Simulation summary

MVS run on GeSi2C2Sn [P3m1, #156], +1.8% shear strain between [1-100] and [11-20] finished: computed band gap = 0.0 eV
optB88-vdW run on Hg3BeTe4 [P-43m, #215] finished: formation enthalpy = -0.1 eV per atom
DFT-PBEsol run on Mo2CaO4 [I4_1/amd, #141] finished: minimum optical phonon frequency ω_min at the Γ point (imaginary modes negative) = -331.7 cm^-1
evGW0@r²SCAN run on SnSi2 [C2/m, #12] finished: computed band gap = 0.7 eV
DFT-PBEsol run on PdSrF6 [Fm-3m, #225] finished: νH = 0.342
DFT-HSE06 run on ScCoFeGe2 [I-4m2], -2.25% biaxial strain in the (001) plane finished: minimum optical phonon frequency ω_min at the Γ point (imaginary modes negative) = 139.8 cm^-1
DFT-r2SCAN run on MgZr2Si [P4/mmm], on the lattice of MgZr2Ga finished: density of states within about 0.2 eV of the Fermi energy = 0.849 states/eV per atom, avg. Fermi velocity vF = 3.689 10⁵ m/s, Drude plasma energy ħω_p averaged over directions = 4.723 eV, Drude ħω_p (ab-plane component) = 4.860 eV, intraband plasma frequency ωp (E ∥ c) = 4.435 eV, direction-averaged ρλ = 10.29 10⁻¹⁶ Ω m²
DFT-r2SCAN run on Ga2Mg2Ca [I4/mmm, #139] finished: minimum optical phonon frequency ω_min at the Γ point (imaginary modes negative) = 101.2 cm^-1